| crystal | case | method | Ce-F bond order (Wiberg) | lowest Ce–OH2 Wiberg bond index | max Wiberg BO for Ce–aqua bonds |
|---|---|---|---|---|---|
| dication [CeF2(H2O)6]²⁺ in water | CN 8 dodecahedron, mult. = 1 | ωB97M-V/SMD//B3LYP-D4 with no outer waters | 1.02 | 0.35 | 0.38 |